## RhSbTe (space group P213), at 300 K
r²SCAN results
median MFP of heat-carrying phonons: 74 nm
median heat-carrier speed: 2.4 km s⁻¹
median lifetime of heat-carrying phonons: 28 ps

## Mg(VO)2(PO4)2 (space group C2/m), evaluated at temperature T = 600 K
r²SCAN+U results
median MFP of heat-carrying phonons: 9.8 nm
median heat-carrier speed: 3.5 km s⁻¹
median lifetime of heat-carrying phonons: 2.5 ps

## gadolinium aluminum chromium sulfide Gd3AlCrS7 (space group P1), evaluated at temperature T = 300 K
r²SCAN results
median MFP of heat-carrying phonons: 34 nm
median heat-carrier speed: 2.4 km s⁻¹
median lifetime of heat-carrying phonons: 13 ps

## mercury cadmium sulfide HgCdS2 (space group Pmn21), evaluated at temperature T = 300 K
r²SCAN+rVV10 results
median MFP of heat-carrying phonons: 6.2 nm
median heat-carrier speed: 1.2 km s⁻¹
median lifetime of heat-carrying phonons: 4.3 ps

## tribarium diantimonide (space group P-3m1), evaluated at temperature T = 300 K
r²SCAN+rVV10 results
median MFP of heat-carrying phonons: 19 nm
median heat-carrier speed: 1.6 km s⁻¹
median lifetime of heat-carrying phonons: 11 ps

## BiCoTeO6 (space group P-31c), evaluated at temperature T = 600 K
r²SCAN+U results
median MFP of heat-carrying phonons: 9.6 nm
median heat-carrier speed: 2.4 km s⁻¹
median lifetime of heat-carrying phonons: 5.4 ps

## Gd2W2O9 (space group P21/c), at 600 K
r²SCAN results
median MFP of heat-carrying phonons: 9.6 nm
median heat-carrier speed: 2.3 km s⁻¹
median lifetime of heat-carrying phonons: 4.1 ps

## Sc4Se5S (space group C2/m), evaluated at temperature T = 300 K
r²SCAN results
median MFP of heat-carrying phonons: 30 nm
median heat-carrier speed: 2.2 km s⁻¹
median lifetime of heat-carrying phonons: 13 ps

## GeSiO4 (space group I-4), evaluated at temperature T = 600 K
r²SCAN results
median MFP of heat-carrying phonons: 6.1 nm
median heat-carrier speed: 3.7 km s⁻¹
median lifetime of heat-carrying phonons: 1.5 ps

## Ag6TaNbS8 (space group P-4m2), at 300 K
r²SCAN+rVV10 results
median MFP of heat-carrying phonons: 44 nm
median heat-carrier speed: 1.6 km s⁻¹
median lifetime of heat-carrying phonons: 24 ps

## strontium tantalum oxide Sr3Ta2O8 (space group C2/c), evaluated at temperature T = 300 K
r²SCAN results
median MFP of heat-carrying phonons: 56 nm
median heat-carrier speed: 2.6 km s⁻¹
median lifetime of heat-carrying phonons: 17 ps

## Mo2TeSeS2 (space group P3m1), evaluated at temperature T = 300 K
r²SCAN+rVV10 results
median MFP of heat-carrying phonons: 120 nm
median heat-carrier speed: 3.1 km s⁻¹
median lifetime of heat-carrying phonons: 30 ps

## Y2CS (space group R-3m), at 300 K
r²SCAN results
median MFP of heat-carrying phonons: 32 nm
median heat-carrier speed: 3.2 km s⁻¹
median lifetime of heat-carrying phonons: 9.9 ps

## Lu2O2S (space group P-3m1), at 300 K
r²SCAN results
median MFP of heat-carrying phonons: 55 nm
median heat-carrier speed: 2.5 km s⁻¹
median lifetime of heat-carrying phonons: 23 ps

## NiAs2O4 (space group P42/mbc), evaluated at temperature T = 300 K
r²SCAN+U results
median MFP of heat-carrying phonons: 54 nm
median heat-carrier speed: 2.7 km s⁻¹
median lifetime of heat-carrying phonons: 19 ps

## Ba2GeP2 (space group P21/c), at 600 K
r²SCAN+rVV10 results
median MFP of heat-carrying phonons: 20 nm
median heat-carrier speed: 2.2 km s⁻¹
median lifetime of heat-carrying phonons: 8.1 ps

## Sc2S3 (space group Pnma), at 600 K
r²SCAN results
median MFP of heat-carrying phonons: 3.4 nm
median heat-carrier speed: 2.9 km s⁻¹
median lifetime of heat-carrying phonons: 1.2 ps

## SiTe (space group Cmc21), at 600 K
r²SCAN+rVV10 results
median MFP of heat-carrying phonons: 12 nm
median heat-carrier speed: 2.1 km s⁻¹
median lifetime of heat-carrying phonons: 6.8 ps

## iron oxychloride (space group Pmmn), evaluated at temperature T = 600 K
r²SCAN+U+rVV10 results
median MFP of heat-carrying phonons: 22 nm
median heat-carrier speed: 3.2 km s⁻¹
median lifetime of heat-carrying phonons: 5.8 ps

## aluminum thiophosphate (space group P-42c), evaluated at temperature T = 600 K
r²SCAN+rVV10 results
median MFP of heat-carrying phonons: 6.3 nm
median heat-carrier speed: 3.9 km s⁻¹
median lifetime of heat-carrying phonons: 1.4 ps

## magnesium zinc molybdenum nitride Mg2ZnMoN4 (space group I-42m), evaluated at temperature T = 600 K
r²SCAN results
median MFP of heat-carrying phonons: 59 nm
median heat-carrier speed: 3.8 km s⁻¹
median lifetime of heat-carrying phonons: 15 ps

## scandium gallium nitride ScGa3N4 (space group Cm), evaluated at temperature T = 300 K
r²SCAN results
median MFP of heat-carrying phonons: 160 nm
median heat-carrier speed: 3.6 km s⁻¹
median lifetime of heat-carrying phonons: 42 ps

## Ba3SrCa2W2O12 (space group P1), at 300 K
r²SCAN results
median MFP of heat-carrying phonons: 2.5 nm
median heat-carrier speed: 2.1 km s⁻¹
median lifetime of heat-carrying phonons: 1.6 ps

## copper diphosphide (space group P21/c), evaluated at temperature T = 300 K
r²SCAN results
median MFP of heat-carrying phonons: 60 nm
median heat-carrier speed: 3.4 km s⁻¹
median lifetime of heat-carrying phonons: 16 ps